We ran DFT-r2SCAN on anhydrite (CaSO4) in Cmcm and found that its high-frequency relative permittivity is 2.59, its min. optical phonon freq. (Γ point) is 61 cm^-1 and its highest phonon frequency at Γ with the non-analytical term correction is 1240 cm^-1. In the lab, CaSO4 (Cmcm) shows an electronic permittivity of 2.5 (anhydrite, polycrystal, optical frequencies).

We ran DFT-r2SCAN on ordered LuSBr₀.₅Cl₀.₅ in Pmm2 and found that its high-frequency relative permittivity is 4.28.

When GaAlF6 in Imma is calculated with DFT-r2SCAN, the high-frequency relative permittivity is 1.77.

We ran DFT-r2SCAN on Rb₂HgTe₂ (rubidium mercury telluride) in Ibam and found that its high-frequency relative permittivity is 4.99.

When delta-LiAlO₂ is calculated with DFT-r2SCAN, the high-frequency relative permittivity is 3.00, the minimum optical vibrational frequency is 185 cm^-1, the highest phonon frequency at Γ with the non-analytical term correction is 859 cm^-1 and the Pekar factor 1/ε∞ − 1/ε_0 is 0.265.

We ran DFT-r2SCAN on K₂C₂O₄ in Cmmm and found that its high-frequency relative permittivity is 2.32, its min. optical phonon freq. (Γ point) is 74 cm^-1 and its highest phonon frequency at Γ with the non-analytical term correction is 1739 cm^-1.

We ran DFT-r2SCAN on the Li-Ti-Pd-In compound LiTiPdIn in F4̄3m and found that its high-frequency relative permittivity is 23.75, its min. optical phonon freq. (Γ point) is 168 cm^-1 and its highest phonon frequency at Γ with the non-analytical term correction is 399 cm^-1.

We ran DFT-r2SCAN on LiWO₂N in Cc and found that its high-frequency relative permittivity is 6.41.

We ran DFT-r2SCAN on NaNO₃ in Ama2 and found that its high-frequency relative permittivity is 2.20, its min. optical phonon freq. (Γ point) is 44 cm^-1, its highest phonon frequency at Γ with the non-analytical term correction is 1495 cm^-1 and its mean polar phonon frequency is 65 cm^-1.

When Ga₂B₄O₉ in C2/m is calculated with DFT-r2SCAN, the high-frequency relative permittivity is 2.70, the min. optical phonon freq. (Γ point) is 54 cm^-1 and the highest phonon frequency at Γ with the non-analytical term correction is 1599 cm^-1.

We ran DFT-r2SCAN on PbHfF₆ (lead hafnium fluoride) in Cmme and found that its high-frequency relative permittivity is 2.84, its min. optical phonon freq. (Γ point) is -34 cm^-1 and its highest phonon frequency at Γ with the non-analytical term correction is 571 cm^-1.

When CaPb2F6 in Immm is calculated with DFT-r2SCAN, the high-frequency relative permittivity is 2.88, the minimum optical vibrational frequency is 58 cm^-1 and the highest vibrational frequency is 395 cm^-1.

We ran DFT-r2SCAN on BaNd₂PtO₅ (barium neodymium platinum oxide) in P4/mbm and found that its high-frequency relative permittivity is 5.21, its min. optical phonon freq. (Γ point) is 78 cm^-1, its highest phonon frequency at Γ with the non-analytical term correction is 717 cm^-1 and its mean polar phonon frequency is 112 cm^-1.

We ran DFT-r2SCAN on TlBrO₃ in R3m and found that its high-frequency relative permittivity is 3.64, its min. optical phonon freq. (Γ point) is 54 cm^-1, its highest phonon frequency at Γ with the non-analytical term correction is 815 cm^-1 and its mean polar phonon frequency is 58 cm^-1.

We ran DFT-r2SCAN on CsTaF₆ (cesium tantalum fluoride) in Cmmm and found that its high-frequency relative permittivity is 2.07, its min. optical phonon freq. (Γ point) is -34 cm^-1 and its highest phonon frequency at Γ with the non-analytical term correction is 691 cm^-1.

When Hg(IO3)2 in P21/c is calculated with DFT-r2SCAN, the high-frequency relative permittivity is 4.83.